DFT-r2SCAN run on TiP2 (titanium diphosphide) (Pnma) finished: resistivity at 300 K = 47.0 μΩ cm